Calculated properties

With r²SCAN, we obtain for tetragonal Ga3La2MgNi4 (P-4m2, #115) a colour CIELAB (L*) of 81, a colour CIELAB (a*) of 1, a colour CIELAB (b*) of 6 and a colour CIELAB (C*) of 6.

With r²SCAN, we obtain for monoclinic La4Pd2Sn5 (C2/m, #12) a colour CIELAB (L*) of 77, a colour CIELAB (a*) of -2, a colour CIELAB (b*) of 6 and a colour CIELAB (C*) of 6.

With r²SCAN, we obtain for hexagonal Ga3Hf3Pd2Rh (P-6, #174) a colour CIELAB (L*) of 78, a colour CIELAB (a*) of 2, a colour CIELAB (b*) of 1 and a colour CIELAB (C*) of 2.

Calculations on orthorhombic Al4La3Pd4 (Immm, #71) with r²SCAN yield a colour CIELAB (L*) of 77, a colour CIELAB (a*) of 2, a colour CIELAB (b*) of 0.00 and a colour CIELAB (C*) of 2.

With r²SCAN, we obtain for tetragonal Mg2RhZn6 (P4_2/mnm, #136) a colour CIELAB (L*) of 85, a colour CIELAB (a*) of 2, a colour CIELAB (b*) of 4 and a colour CIELAB (C*) of 5.

With r²SCAN, we obtain for YRhZn2 (Cmcm) a colour CIELAB (L*) of 81, a colour CIELAB (a*) of 3, a colour CIELAB (b*) of 4 and a colour CIELAB (C*) of 6.

With r²SCAN, we obtain for orthorhombic CeGeRh (Pnma, #62) a colour CIELAB (L*) of 75, a colour CIELAB (a*) of 0.00, a colour CIELAB (b*) of 2 and a colour CIELAB (C*) of 2.

With r²SCAN, we obtain for Au3Sb2 (P-3m1) a colour CIELAB (L*) of 90, a colour CIELAB (a*) of 0.00, a colour CIELAB (b*) of 1 and a colour CIELAB (C*) of 1.

With r²SCAN, we obtain for tetragonal AlPt5Si (P4/mmm, #123) a colour CIELAB (L*) of 81, a colour CIELAB (a*) of 2, a colour CIELAB (b*) of -2 and a colour CIELAB (C*) of 3.

With r²SCAN, we obtain for Sc2ReB6 (Pbam) a colour CIELAB (L*) of 73, a colour CIELAB (a*) of 1, a colour CIELAB (b*) of -1 and a colour CIELAB (C*) of 2.

With r²SCAN, we obtain for hexagonal In2LaRh3 (P6/mmm, #191) a colour CIELAB (L*) of 79, a colour CIELAB (a*) of -5, a colour CIELAB (b*) of 5 and a colour CIELAB (C*) of 7.

With r²SCAN+rVV10, we obtain for tetragonal Nb2Se (P4/nmm, #129) a colour CIELAB (L*) of 76, a colour CIELAB (a*) of 1, a colour CIELAB (b*) of 5 and a colour CIELAB (C*) of 5.

Calculations on rhombohedral CMgSc2 (R-3m, #166) with r²SCAN yield a colour CIELAB (L*) of 77, a colour CIELAB (a*) of -5, a colour CIELAB (b*) of 0.00 and a colour CIELAB (C*) of 5.

Calculations on orthorhombic In3Pt2Sc2Y (Amm2, #38) with r²SCAN yield a colour CIELAB (L*) of 80, a colour CIELAB (a*) of 1, a colour CIELAB (b*) of 6 and a colour CIELAB (C*) of 6.

With r²SCAN, we obtain for BaLaPt2 (R-3m) a colour CIELAB (L*) of 66, a colour CIELAB (a*) of 3, a colour CIELAB (b*) of -6 and a colour CIELAB (C*) of 7.

Calculations on cubic Cu6Mg12Rh (Im-3, #204) with r²SCAN yield a colour CIELAB (L*) of 91, a colour CIELAB (a*) of 0.00, a colour CIELAB (b*) of 2 and a colour CIELAB (C*) of 2.

Calculations on tetragonal AgIn4Pd3Sr2 (P-4m2, #115) with r²SCAN yield a colour CIELAB (L*) of 88, a colour CIELAB (a*) of -6, a colour CIELAB (b*) of 13 and a colour CIELAB (C*) of 14.

With r²SCAN, we obtain for tetragonal InLa2Sn8 (P4/mmm, #123) a colour CIELAB (L*) of 88, a colour CIELAB (a*) of -1, a colour CIELAB (b*) of 2 and a colour CIELAB (C*) of 2.

Calculations on SrRuIrSn2 (P4/nmm) with r²SCAN yield a colour CIELAB (L*) of 81, a colour CIELAB (a*) of 0.00, a colour CIELAB (b*) of 8 and a colour CIELAB (C*) of 8.

With r²SCAN, we obtain for HfTiCu4Al2 (P4/mmm) a colour CIELAB (L*) of 71, a colour CIELAB (a*) of 5, a colour CIELAB (b*) of 5 and a colour CIELAB (C*) of 7.

With r²SCAN, we obtain for rhombohedral Ag2Au4CaSn (R-3m, #166) a colour CIELAB (L*) of 88, a colour CIELAB (a*) of -1, a colour CIELAB (b*) of -1 and a colour CIELAB (C*) of 1.

With r²SCAN, we obtain for orthorhombic In3Rh2Ti2Zr (Amm2, #38) a colour CIELAB (L*) of 78, a colour CIELAB (a*) of 1, a colour CIELAB (b*) of 1 and a colour CIELAB (C*) of 2.

With r²SCAN, we obtain for tetragonal Mg4RuY5 (P4/mmm, #123) a colour CIELAB (L*) of 76, a colour CIELAB (a*) of 2, a colour CIELAB (b*) of 1 and a colour CIELAB (C*) of 2.

Calculations on TaNb2W3 (P4/mmm) with r²SCAN yield a colour CIELAB (L*) of 77, a colour CIELAB (a*) of 3, a colour CIELAB (b*) of 0.00 and a colour CIELAB (C*) of 3.